First-principles data

cubic Fe13Ge3 (space group Pm-3m)
functional: DFT (r2SCAN)
largest site-resolved magnetic moment: 2.89 μB
μ_0M_s: 2.02 T
magnitude of the spin polarization at the Fermi level: 48 %
energy of the lowest non-ferromagnetic order relative to the ferromagnetic state: 101 meV per magnetic atom

rhombohedral strontium hexafluorosilicate (space group R-3m)
functional: DFT (PBE)
ρ_calc: 3.86 g/cm^3
signed distance to the hull of all other phases (positive above): -36 meV/atom
atomisation energy per atom: 5.12 eV/atom

orthorhombic Rh2Sn (space group Pnma)
functional: DFT (PBE)
magnetization M: 0.0 μB/atom

CaTiF6 (space group Fm-3m)
functional: r2SCAN+U
ρ_calc: 2.39 g/cm^3
signed distance to the hull of all other phases (positive above): -54 meV/atom